Simulation summary

Crystal & Space group & Case & Method & Theoretical E$_g$ [eV] \\
\hline
Pb2TiTaO6 & P4/mmm & -1% uniaxial strain along [100] & LDA & 0.0 \\